[PBEsol] C2 Ta1 W1, thin film exposing the (11-20) face, about 7 Å thick, with Ti for the outermost Ta: electron work function = 3.98 eV
[r²SCAN+SOC] Pt, (311) surface, 5.9 Å film: electron work function = 5.88 eV; vs lab value: Pt (Fm-3m): work function 5.32 eV (Richardson plot, thermionic emission)
[r²SCAN] Cu2 Fe1 Rh1 [I-4m2], (100) surface, 3.7 Å film: electron work function = 4.65 eV
[PBEsol] SrMgAu [Pnma], (001) surface, 8.9 Å film: electron work function = 2.56 eV
[HSE06] Ag5Sn [Cmmm], (010) surface, 18.1 Å film (remark: doubtful): electron work function = 4.01 eV
[r²SCAN+rVV10] Co3 Si1 [Cmcm], (100) surface, 9.3 Å film: electron work function = 4.69 eV
[r²SCAN] Al3 Rh2 Ti1, thin film exposing the (110) face, about 8 Å thick (on the ordered crystal's own axes), with Cu for the outermost Al: electron work function = 4.39 eV
[r²SCAN] Cu1 Ni1 Si2 Zr1 [I-4m2], (100) surface, 3.7 Å film: electron work function = 3.94 eV
[HSE06] In2 Pt1 Sc1 [Cmcm], (001) surface, 11.4 Å film: electron work function = 3.97 eV
[r²SCAN] Al2 Ba2 Pt1 [R-3m], (11-20) surface, 6.4 Å film: electron work function = 2.55 eV
[PBEsol] Co1 Cu3 Ni1 [R3m], (11-20) surface, 6.2 Å film: electron work function = 4.58 eV
[r²SCAN+SOC] Ba2Rh [P-3m1], (11-20) surface, 8.8 Å film: electron work function = 2.24 eV
[r²SCAN] Al3 V5 [I-4m2], (100) surface, 7.4 Å film: electron work function = 4.51 eV
[BEEF-vdW] Ba2 Ir1 O3 [Immm], (010) surface, 8.0 Å film: electron work function = 2.65 eV
[r²SCAN+SOC] Ru5 Ta1 Ti4 [P4/mmm], (110) surface, 8.7 Å film: electron work function = 4.61 eV
[r²SCAN] Al1 Fe6 Si5 [Immm], (001) surface, 5.8 Å film (remark: doubtful): electron work function = 4.82 eV